We ran a hydrogen-like model (on r²SCAN's band mass) on the point defect Gaᵢ in α-zinc diphosphide (No. 96) (remark: a hydrogen-like estimate) and found that its DD-RSH-CAM donor transition level below the conduction band minimum is 0.16 eV and its min(E_T − E_V, E_C − E_T) for the deepest defect level in DD-RSH-CAM is 0.16 eV.
We ran the study of a defect in DD-RSH-CAM (with r²SCAN's lattice and size correction) on the point defect Hf(Sn) in Ge₂O₆Sn (No. 15) and found that its DD-RSH-CAM donor transition level below the conduction band minimum is 4.88 eV and its min(E_T − E_V, E_C − E_T) for the deepest defect level in DD-RSH-CAM is 1.77 eV.
When the point defect Ga(Ge) in Ge₃O₈Zn₂ (No. 212) is calculated with the study of a defect in DD-RSH-CAM (with r²SCAN's lattice and size correction), the DD-RSH-CAM donor transition level below the conduction band minimum is 4.77 eV, the DD-RSH-CAM acceptor transition level of the defect relative to the valence band maximum is 2.56 eV and the min(E_T − E_V, E_C − E_T) for the deepest defect level in DD-RSH-CAM is 2.56 eV.
We ran a hydrogen-like model (on r²SCAN+rVV10's band mass) on the point defect Agᵢ in Ag₂CdS₃SeSn (No. 8) (remark: a hydrogen-like estimate) and found that its DD-RSH-CAM donor transition level below the conduction band minimum is 0.02 eV and its min(E_T − E_V, E_C − E_T) for the deepest defect level in DD-RSH-CAM is 0.02 eV.
We ran the study of a defect in DD-RSH-CAM (with r²SCAN's lattice and size correction) on the point defect C(N) in Be₂GeN₄Si (No. 82) and found that its DD-RSH-CAM donor transition level below the conduction band minimum is 4.29 eV, its DD-RSH-CAM acceptor transition level of the defect relative to the valence band maximum is 2.40 eV and its min(E_T − E_V, E_C − E_T) for the deepest defect level in DD-RSH-CAM is 2.40 eV.
When the point defect V(Al) in Al₂MgS₂Se₂ (No. 166) is calculated with the study of a defect in DD-RSH-CAM (with r²SCAN+rVV10's lattice and size correction), the DD-RSH-CAM donor transition level below the conduction band minimum is 2.40 eV, the DD-RSH-CAM acceptor transition level of the defect relative to the valence band maximum is 1.60 eV and the min(E_T − E_V, E_C − E_T) for the deepest defect level in DD-RSH-CAM is 1.60 eV.
When Si on P's site in BaSn(PO4)2 (C2/m) is calculated with the study of a defect in DD-RSH-CAM (with r²SCAN's lattice and size correction), the DD-RSH-CAM donor transition level below the conduction band minimum is 7.40 eV, the DD-RSH-CAM acceptor transition level of the defect relative to the valence band maximum is 3.25 eV and the min(E_T − E_V, E_C − E_T) for the deepest defect level in DD-RSH-CAM is 3.25 eV.
We ran the study of a defect in DD-RSH-CAM (with r²SCAN's lattice and size correction) on the point defect Li(Mg) in magnesium cadmium sulfide (Mg₃CdS₄) (No. 215) and found that its DD-RSH-CAM donor transition level below the conduction band minimum is 3.18 eV, its DD-RSH-CAM acceptor transition level of the defect relative to the valence band maximum is 1.54 eV and its min(E_T − E_V, E_C − E_T) for the deepest defect level in DD-RSH-CAM is 1.54 eV.
When Zn on Mg's site in Mg5ZnO6 (C2/m) is calculated with the study of a defect in DD-RSH-CAM (on r²SCAN's structures), the DD-RSH-CAM donor transition level below the conduction band minimum is 6.68 eV and the min(E_T − E_V, E_C − E_T) for the deepest defect level in DD-RSH-CAM is 0.76 eV.
We ran the study of a defect in DD-RSH-CAM (with r²SCAN+rVV10's lattice and size correction) on the point defect Naᵢ in beta-gallium(II) sulfide (No. 194) and found that its DD-RSH-CAM donor transition level below the conduction band minimum is 0.34 eV, its DD-RSH-CAM acceptor transition level of the defect relative to the valence band maximum is 2.42 eV and its min(E_T − E_V, E_C − E_T) for the deepest defect level in DD-RSH-CAM is 0.34 eV.
We ran the study of a defect in DD-RSH-CAM (with r²SCAN's lattice and size correction) on interstitial C in GaAl3As4 (P-43m) and found that its DD-RSH-CAM donor transition level below the conduction band minimum is 1.50 eV and its DD-RSH-CAM acceptor transition level of the defect relative to the valence band maximum is 1.67 eV.
When the point defect Fᵢ in potassium tin phosphide (K₂SnP₂) (No. 72) is calculated with the study of a defect in DD-RSH-CAM (with r²SCAN+rVV10's lattice and size correction), the DD-RSH-CAM donor transition level below the conduction band minimum is 1.73 eV, the DD-RSH-CAM acceptor transition level of the defect relative to the valence band maximum is 1.00 eV and the min(E_T − E_V, E_C − E_T) for the deepest defect level in DD-RSH-CAM is 1.00 eV.
When the point defect Ag(Hg) in HgMoO₄ (mercury(II) molybdate) (No. 15) is calculated with the study of a defect in DD-RSH-CAM (with r²SCAN's lattice and size correction), the DD-RSH-CAM donor transition level below the conduction band minimum is 3.66 eV, the DD-RSH-CAM acceptor transition level of the defect relative to the valence band maximum is 2.13 eV and the min(E_T − E_V, E_C − E_T) for the deepest defect level in DD-RSH-CAM is 2.13 eV.
When the point defect P(In) in AsIn₃P₂ (No. 9) is calculated with the study of a defect in DD-RSH-CAM (with r²SCAN+rVV10's lattice and size correction), the DD-RSH-CAM donor transition level below the conduction band minimum is 0.12 eV and the min(E_T − E_V, E_C − E_T) for the deepest defect level in DD-RSH-CAM is 0.22 eV.
When the point defect Nᵢ in mercury cadmium zinc sulfide (Hg₂CdZnS₄) (No. 121) is calculated with the study of a defect in DD-RSH-CAM (in r²SCAN's lattice), the DD-RSH-CAM donor transition level below the conduction band minimum is 0.19 eV.
We ran the study of a defect in DD-RSH-CAM (with r²SCAN's lattice and size correction) on the point defect Fᵢ in barium strontium titanium oxide (Ba₇SrTi₈O₂₄) (No. 107) and found that its DD-RSH-CAM donor transition level below the conduction band minimum is 1.47 eV, its DD-RSH-CAM acceptor transition level of the defect relative to the valence band maximum is 2.91 eV and its min(E_T − E_V, E_C − E_T) for the deepest defect level in DD-RSH-CAM is 1.47 eV.